- hafnium(IV) oxide (HfO$_{2}$) (space group P4$_{2}$/nmc): DFT-PBEsol ΔE relative to P21/c 35.73 meV/atom